According to r²SCAN+U, MgMn2Cr2O8 [Imm2] has a volume per atom of 10.8 Å^3/atom.